Computed values

## AlAuBa<sub>2</sub>O<sub>4</sub> in P4/mmm, #123
DFT-LDA results
calculated band gap E<sub>g</sub>: 1.79 eV

## TiBa<sub>3</sub>Se<sub>5</sub> in I4/mcm, #140, keeping the Ba<sub>3</sub>SiSe<sub>5</sub> lattice
DFT (PBEsol) results
minimum optical phonon frequency ω<sub>min</sub> at the Γ point (imaginary modes negative): 42.80 cm^-1